Within transition-state theory on optB88-vdW//r²SCAN+rVV10, the reaction Mo(PhEt)2 → Mo(PhEt)* + PhEt* (Mo(PhEt)2 = bis(ethylbenzene)molybdenum) at a full inhibitor layer of bis(dimethylamino)dimethylsilane (bound by SiMe2(NMe2)2 → SiC6H17N2* + ½ H2; 2.0 per nm²) on pristine Mo(110) (lateral cell area 1.54 nm², under 10 Pa of gas) (remark: not checked against measurements; a by-product's leaving isn't counted; a higher saddle may lie on the way; a structure isn't fully relaxed; from a constrained structure, not a true saddle; the inhibitors move aside, over an unknown barrier; with estimated vibrations) is found to have a log10(net TOF / s⁻¹) at 150 °C, without competing reactions of -34.8, a log10(net TOF / s⁻¹) at 250 °C, without competing reactions of -28.3 and a log10(net TOF / s⁻¹) at 350 °C, without competing reactions of -23.9.

Within PBE0-D3(BJ)/SMD//B3LYP-D4 with 12 explicit outer waters, the aqueous half-reaction [MoO(OH)3(H2O)] + H2O + H⁺ + e⁻ ⇌ [Mo(OH)4(H2O)2] (remark: the method's mean absolute error on like measurements is 0.19 V) is found to have a standard reduction potential E° versus the standard hydrogen electrode of -0.37 V.

An O self-interstitial in alpha-quartz SiO2 in P3221, trigonal (spin magnetic moments of 1 and 0 μB in charge states +1 and 0, respectively, metastable in charge state +1) was studied in HISS (remark: such barriers missed their lab check, and real ones can be far lower), where its classical hole capture barrier at charge 0 from the configuration coordinate diagram equals 0.00 eV and its hole capture barrier from Marcus theory (initial charge state 0) equals 0.01 eV.

the reaction Ru(PhEt)(chd)* → Ru(chd)* + PhEt* on Ru(0001) precovered with 5.0 H per nm² (1.59 nm² cell, PhEt: ethylbenzene, chd: 1,3-cyclohexadiene) was studied in optB88-vdW//rev-vdW-DF2 (remark: the same calculation in rev-vdW-DF2 missed its lab check on clean surfaces' barriers; the search may have missed a lower arrangement of the layer; the path may rise further; any barrier to entering the layer is left out; only an estimate, as no saddle converged), where its ETS − E(gas-phase reactant) equals -0.83 eV.

Within DFT (r2SCAN), interstitial Br in TiSi2 in Fddd, orthorhombic (Br kicks out one Si and occupies its site, HBr and H2 partial pressures of 1 bar each, neglecting compound formation) (remark: not checked against measurements) is found to have a log₁₀ ceq (dissolved Br atoms per host atom, T = 100 °C) of -66.3, a log₁₀ ceq (dissolved Br atoms per host atom, T = 400 °C) of -39.1 and a log₁₀ ceq (dissolved Br atoms per host atom, T = 800 °C) of -26.4.

single Ga atom on free-standing ML 1H-MoSe2 with a pair of nearest-neighbour vacant Se columns (transition-state structure for through-plane migration across the sheet) was studied in r²SCAN+rVV10, where its perpendicular distance from the mid-plane of the sheet equals 0.00 angstrom, its net atomic charge of Ga from Bader analysis equals 0.32 e, its site-projected moment of Ga (Hirshfeld scheme) equals 0.08 μ_B, its net spin moment equals 1 μ_B, its shortest Ga-Mo distance equals 2.38 angstrom and its E_def of the sheet equals 0.52 eV.

Within optB88-vdW//rev-vdW-DF2, the reaction CH2CH* + O* → C2H2* + OH* on the Rh(111) surface (remark: the same calculation in rev-vdW-DF2 missed its lab check; a lower path, on which other bonds change too, may exist) is found to have an activation barrier from reactants adsorbed at infinite separation of 1.21 eV.

the gas-phase reaction SiPh(OMe)3 + HF → SiF(OMe)3 + C6H6 was studied in transition-state theory on CCSD(T)//PBE0-D3(BJ) (remark: not checked against measurements; the barrier from the reactants' complex may be much higher), where its log10(k_obs/s⁻¹) under pseudo-first-order conditions, 100 Pa co-reactant, 200 °C equals -12.6, its log10(k_obs/s⁻¹) under pseudo-first-order conditions, 100 Pa co-reactant, 300 °C equals -10.1 and its log10(k_obs/s⁻¹) under pseudo-first-order conditions, 100 Pa co-reactant, 400 °C equals -8.2.

Within DFT (r2SCAN), an O-site vacancy in a stack of orthorhombic Hf0.5Zr0.5O2 between two TiN(111) contacts with O added at an areal density of 5.6 nm⁻² (6.2 Å from the surface atomic plane of the electrode at interface 2, on an orthorhombic Hf0.5Zr0.5O2 site coordinated to 2 Hf and 1 Zr, areal concentration 6.3×10¹³ cm⁻²) (remark: one site in one model; the oxide holds a little charge at the Fermi level) is found to have a charge state at the electrode Fermi level of 0.00 e.

the aqueous conversion of [Ni(C2H4NO2)2(H2O)2] (octahedral, triplet, ligand bound by 2 amine N and 2 carboxyl O) to [Ni(C2H4NO2)2] (square planar, singlet, ligand bound by 2 amine N and 2 carboxyl O) (balanced by liquid water; ligand, in any protonation state: glycinate) was studied in PBE0-D3(BJ)/SMD//B3LYP-D4 with no outer waters (remark: not checked against measurements), where its standard-state Gibbs free energy change (25 °C) equals 37.9 kJ mol⁻¹.

Interstitial O in monoclinic HfO2 in P21/c (net spin 1 μB at charge +1 and 0 μB at charge 0) was studied in HISS (remark: one vibration describes it poorly; such barriers missed their lab check, and real ones can be far lower), where its ΔEb for e⁻ capture (Marcus), initial charge state +1 equals 1.73 eV.

An In atom (neighbours O at 2.12, 2.15, 2.16, 2.24, 2.29 and 2.32 Å; nearest metal Ga at 3.02 Å; 2.46 Å from the defect) at interstitial H (charge +1; as a hydroxyl; nearest metals Zn at 2.4 Å, In at 2.5 Å, In at 2.8 Å, Ga at 2.9 Å and Zn at 2.9 Å) in amorphous indium gallium zinc oxide with an atomic ratio of In:Ga:Zn = 1:3:2 was studied in DFT (r2SCAN) (remark: not checked against measurements; a learned potential made the glass; without the cell's charged background, about 0.2 eV higher per unit of positive charge; with the core hole its sign may differ), where its In 1s binding energy shift in the initial-state approximation, relative to the In mean in the pristine film equals 0.33 eV and its initial-state In 1s core-level binding energy shift relative to the same atom in the defect-free structure equals 0.33 eV.

Interstitial Ti in diamond cubic Si in Fd-3m (charge +1, spin 3/2, about Td symmetry, nucleus: Ti with 10 Si at 2.47 to 2.77 Å, part of the defect and with the most spin) was studied in hybrid DFT (HSE06) (remark: transition-metal guests' couplings missed their lab check; the orbital term is left out, and may be large), where its dipolar hyperfine constant T for ⁴⁷Ti (A∥ = a_iso + 2T) equals 0.00 MHz.

An In atom (bonded to 4 O at 1.96 to 2.17 Å; 6.1 Å from the defect's centre; 0.3 Å into the amorphous SiO2 from the interface) at an O vacancy with added N (charge +4; spin moment 1 μB; 0.4 Å into the amorphous SiO2 from the interface) in a stack of a-SiO2/a-InGaZnO4 stack was studied in HSE06 ΔSCF (remark: atoms' shifts narrowly missed their lab check; one small model of the interface; the mean of any spin-split line; includes a wider rearrangement of the stack; atoms move off their sites; the passivant doesn't stay bonded at the defect; includes this model's interface dipole), where its ΔEB(In 3d) referenced to the average line position inside the a-InGaZnO4 layer without the defect equals 1.75 eV.

Within LC-ωPBE-D3(BJ)/SMD//B3LYP-D4, the aqueous reaction Si(OH)2(CH3)(NHSiH3) + H2O → Si(OH)3(CH3) + SiH3(NH2) (undissociated molecules at 1 mol/L in pure water, no explicit solvent) (remark: checked against only a few measurements) is found to have a Gibbs free energy of reaction at 25 °C of -33.7 kJ mol⁻¹.

the third transition state in the aqueous cleavage of the Si-N bond of SiF3-N(SiH3)2 (a cluster model of silicon nitride) by water (helped by ethylenediamine) (3 further explicit waters, etchant at 1 mol/L, associative path; at this point: Si-O forms and H transfer) was studied in ωB97M-V/SMD//B3LYP-D4, where its Wiberg bond order (WBO) of the silicon–nitrogen bond to the leaving group equals 0.68, its q_IAO(central Si) equals 1.93 e, its IAO charge on the leaving N equals -1.32 e and its bond order (Wiberg) of the nascent Si–O bond equals 0.07.

clean anatase TiO2(101) with adsorbed SiCl4 (coverage 0.86 per nm², reacted: split into SiCl3 (on O and Ti) and Cl (on Ti), 1 Si-Cl bond opened) was studied in RPBE-D3//r²SCAN+rVV10 (remark: not checked against measurements; other products may be lower), where its ΔE_ads, reactive, from the gas phase (exothermic < 0) equals -1.16 eV.

Within DFT (r2SCAN), Bi on Cu's site at the top of the slip by 1/2[1-10] on (110) in Cu in Fm-3m, cubic is found to have a Q_Bader(Bi), site nearest the fault plane of 0.20 e, a dNN(Bi), site closest to fault plane of 2.513 angstrom, a Bader charge of Bi far from the fault of 0.14 e, a nearest-neighbor distance of Bi far from the fault of 2.651 angstrom and a relaxation volume far from the fault of 16.0 Å3.

An Ir atom occupying a Ga lattice site in hexagonal GaN (spin magnetic moments of 0 and 1 μB in charge states +2 and +1, respectively) was studied in DFT (r2SCAN) (remark: such values missed their lab check), where its ΔE_rel at q = +2, initial geometry q = +1 equals 0.55 eV, its Huang–Rhys factor in charge state +2, starting from the geometry of charge state +1 equals 13, its effective vibrational energy ħΩ of the charge +2 state along the +2/+1 configuration coordinate equals 37 meV, its ΔE_rel at q = +1, initial geometry q = +2 equals 0.58 eV, its Huang–Rhys factor in charge state +1, starting from the geometry of charge state +2 equals 13 and its effective vibrational energy ħΩ of the charge +1 state along the +2/+1 configuration coordinate equals 37 meV.

Within ωB97X-D3(BJ), gaseous In(OAc) (name: (acetato)indium) is found to have a ZPE of 1.381 eV, a lowest harmonic frequency of 45 cm⁻¹ and a maximum harmonic vibrational wavenumber of 3190 cm⁻¹.

Within hybrid DFT (HSE06), an O vacancy in ordered Hf0.5Zr0.5O2 in Pc, monoclinic (polar orthorhombic phase, Hf and Zr in alternate (001) planes, charge -1, spin 1/2, on the O site with 2 Hf and 2 Zr at a mean 2.19 Å, about C1 symmetry, nucleus: Hf with 6 O at 2.04 to 2.23 Å, 3.39 Å from the atom with the most spin) (remark: hardly checked against measurements for such a metal; the isotropic part lacks core polarization) is found to have a smallest-magnitude principal value of the ¹⁷⁷Hf hyperfine tensor of 54.0 MHz, a ¹⁷⁷Hf principal hyperfine coupling constant (middle by magnitude) of 57.6 MHz and a ¹⁷⁷Hf principal hyperfine coupling constant (largest in magnitude) of 70.8 MHz.

Within ωB97X-D3(BJ), gaseous HfCl(OMe) (name: chloro(methoxo)hafnium) is found to have an interatomic distance d(Hf-Cl) of 2.351 angstrom, an interatomic distance d(Hf-O) of 1.886 angstrom and a ∠Cl–Hf–O of 158 degrees.

Within PBE0-D3(BJ) on r²SCAN+rVV10 geometries, the reaction Si-O + NH3 → Si-NH2 + H-O of one molecule with one Si-O bond in Si4O5N2 in the amorphous state (attacked Si centre linked to 3 O and 1 N, at one 1.67 Å bond selected for a low-lying TS and product, leaving O shared by 2 Si at an angle of 91°) (remark: a learned potential made the glass) is found to have a calculated Γ-point band gap of the cell before the molecule is introduced of 6.07 eV and a calculated product-state energy gap of the cell at the Gamma point of 6.08 eV.

Within ωB97M-V//ωB97X-D3(BJ), the gas-phase dissociation AlMe2(SiH3)⁻ → AlMe(SiH3)⁻ + CH3 (remark: not checked against measurements) is found to have an E_diss at 0 K of 2.46 eV.